At the HSE06+D3 level, SnS2 (P21/c) (biaxially strained by -3% in the (100) plane) shows a longest distance from Sn to its first shell of neighbours of 2.413 Å and a strain normal to the (100) plane of 1.745 %.

At the r2SCAN level, V2MoSn (Ama2) (+1.5% biaxial strain in the (010) plane) shows a longest distance from Sn to its first shell of neighbours of 2.841 Å and a strain normal to the (010) plane of -1.393 %.

At the r2SCAN level, Ti3Sn (Pmmn) (uniaxial [001] strain of +2%) shows a longest distance from Sn to its first shell of neighbours of 3.120 Å and a mean transverse strain of -0.500 %.

At the r2SCAN+rVV10 level, SnS (P21/m) (biaxially strained by +2% in the (001) plane) shows a longest distance from Sn to its first shell of neighbours of 3.345 Å and a strain normal to the (001) plane of -1.203 %.

According to r2SCAN+D3(BJ), ZrTaSnS6 (Cm) (biaxially strained by +0.5% in the (001) plane) has a longest distance from Sn to its first shell of neighbours of 2.632 Å and a strain normal to the (001) plane of -0.366 %.

According to r2SCAN, SnGe5SeTe5 (Cm) (uniaxial [001] strain of +1.5%) has a longest distance from Sn to its first shell of neighbours of 3.392 Å and a mean transverse strain of -0.551 %.

According to r2SCAN, ordered Si0.5Sn0.5 (Cm) (biaxially strained by -1.5% in the (001) plane) has a longest distance from Sn to its first shell of neighbours of 2.815 Å and a strain normal to the (001) plane of 0.946 %.

According to PBEsol, La3LuCo4Sn2 (Amm2) (pressurized to 3 GPa) has a longest distance from Sn to its first shell of neighbours of 3.315 Å and a change in volume of -3.389 %.

At the r2SCAN level, ordered CdSnP0.5Sb1.5 (C2) (biaxially strained by +1.2% in the (001) plane) shows a longest distance from Sn to its first shell of neighbours of 2.847 Å and a strain normal to the (001) plane of -1.099 %.

At the r2SCAN level, Sn2Sb2Te3S2 (Cm) (biaxially strained by -4.5% in the (100) plane) shows a longest distance from Sn to its first shell of neighbours of 3.435 Å and a strain normal to the (100) plane of 1.215 %.

At the r2SCAN level, SnGe5Se12 (C2) (uniaxial [100] strain of -1%) shows a longest distance from Sn to its first shell of neighbours of 2.563 Å.

According to r2SCAN, columbite-type SnO2 (biaxially strained by -3% in the (100) plane) has a longest distance from Sn to its first shell of neighbours of 2.108 Å and a strain normal to the (100) plane of 3.466 %.

At the r2SCAN+rVV10 level, SnPbCd2Br4I4 (P-1) (+0.75% biaxial strain in the (100) plane) shows a longest distance from Sn to its first shell of neighbours of 3.190 Å and a strain normal to the (100) plane of -0.370 %.

At the r2SCAN level, AgCu4CoSn2 (Pmm2) (biaxially strained by -2% in the (010) plane) shows a longest distance from Sn to its first shell of neighbours of 3.071 Å and a strain normal to the (010) plane of 3.501 %.

At the HSE06+D3 level, SnF4 (C2/c) (pressurized to 4 GPa) shows a longest distance from Sn to its first shell of neighbours of 2.096 Å and a change in volume of -7.704 %.

According to r2SCAN, AgCuSnTe3 (P21/m) (uniaxial [100] strain of -1.6%) has a longest distance from Sn to its first shell of neighbours of 3.083 Å and a mean transverse strain of 0.389 %.

According to r2SCAN+rVV10, Pb2SnS3 (Amm2) (uniaxial [001] strain of -0.5%) has a longest distance from Sn to its first shell of neighbours of 2.530 Å and a mean transverse strain of 0.049 %.

At the r2SCAN level, V4W4Sn (Imm2) (at 4 GPa) shows a longest distance from Sn to its first shell of neighbours of 3.260 Å and a change in volume of -1.736 %.

At the r2SCAN level, ordered Sn0.5Ge0.5Se (C2/m) (uniaxial [0001] strain of +2%) shows a longest distance from Sn to its first shell of neighbours of 2.990 Å and a mean transverse strain of -0.617 %.

According to r2SCAN, ordered Si0.5Ge0.375Sn0.125 (Pmm2) (biaxially strained by +3% in the (010) plane) has a longest distance from Sn to its first shell of neighbours of 2.596 Å and a strain normal to the (010) plane of -1.121 %.

According to r2SCAN, ZnSnGePAs (P1) has a longest distance from Sn to its first shell of neighbours of 2.684 Å.

At the r2SCAN level, NbSn2 (Fddd) (pressurized to 4 GPa) shows a longest distance from Sn to its first shell of neighbours of 3.612 Å and a change in volume of -3.472 %.

According to r2SCAN, MnP-type PdSn (uniaxial [100] strain of +0.75%) has a longest distance from Sn to its first shell of neighbours of 2.821 Å and a mean transverse strain of -0.321 %.

At the r2SCAN+rVV10 level, TiSnPtTe6 (Cm) (biaxially strained by -3.6% in the (010) plane) shows a longest distance from Sn to its first shell of neighbours of 2.914 Å and a strain normal to the (010) plane of 1.809 %.

According to r2SCAN, ordered PbGe0.4Sn0.6 (Imm2) (biaxially strained by +1% in the (010) plane) has a longest distance from Sn to its first shell of neighbours of 2.925 Å and a strain normal to the (010) plane of -0.834 %.

According to r2SCAN+D3(BJ), SnBr2I2 (C2/c) (at 0.5 GPa) has a longest distance from Sn to its first shell of neighbours of 2.665 Å and a change in volume of -5.766 %.

According to r2SCAN, Cu5AuSn2 (Amm2) (biaxially strained by -1.5% in the (001) plane) has a longest distance from Sn to its first shell of neighbours of 3.050 Å and a strain normal to the (001) plane of 2.278 %.

At the r2SCAN level, SnSi2 (Pmna) (uniaxial [010] strain of +1%) shows a longest distance from Sn to its first shell of neighbours of 2.815 Å and a mean transverse strain of -0.295 %.

At the r2SCAN level, La3Li2Sn2 (Immm) (biaxially strained by +1.2% in the (001) plane) shows a longest distance from Sn to its first shell of neighbours of 2.750 Å and a strain normal to the (001) plane of -0.949 %.

According to r2SCAN, SrMgSn2Se4 (Cmmm) (biaxially strained by -1.5% in the (100) plane) has a longest distance from Sn to its first shell of neighbours of 2.977 Å and a strain normal to the (100) plane of 1.075 %.

According to rVV10, SnSe (P21/m) (-1% uniaxial strain along [100]) has a longest distance from Sn to its first shell of neighbours of 2.946 Å and a mean transverse strain of 0.285 %.

At the r2SCAN+rVV10 level, SnMoSe4 (Cm) (at 8 GPa) shows a longest distance from Sn to its first shell of neighbours of 2.738 Å and a change in volume of -12.35 %.